{"compound": "Ge(110):H (1 H per top Ge)", "system": "etch step (*Ge)(*GeH)2GeH + H2(g) → (*GeH)2GeH2 + *GeH (H2 breaking the Ge-Ge back bond), periodic slab with a lateral area of 1.36 nm²", "method": "r2SCAN+rVV10", "shorter newly formed Ge-H bond length in the product [Å]": 1.53, "r(Ge-H), longer new bond, product [Å]": 1.54}